Calculated properties

C$_{14}$H$_{14}$N$_2$S$_3$ (No. 2) by r2SCAN+rVV10 -> m$_h$* at 9° from [1$\bar{1}$0] 0.64 m_0, m$_h$* at 20° from [110] 6.5 m_0
PdSbSe3 (P21/m) by r2SCAN+rVV10 -> unscreened Drude plasma frequency ħω_p 2.82 eV, minimum unscreened plasma energy over polarizations 2.46 eV, lowest bulk plasmon energy 18.55 eV, solar absorptivity of the opaque material 46 %, daylight transmittance of a 10 nm film 22 %, energy width ΔE of the hyperbolic window 0.00 eV
IrCuLa$_2$O$_6$ (No. 12) by r2SCAN+U -> ΔE$_{hull}$ 35 meV/atom, mass per unit volume 8.27 g/cc, E$_{form}$ (SOC) -2.379 eV/atom
monoclinic dimagnesium diborate by r2SCAN -> n-type DOS effective mass 0.49 m_0, effective DOS N$_c$ (T = 300 K) 8.6e+18 cm^-3, gap to the next-higher conduction band 0.91 eV, hole effective mass 19 m_0, m*$_{DOS}$,h 20 m_0, N$_v$ at room temperature 2.3e+21 cm^-3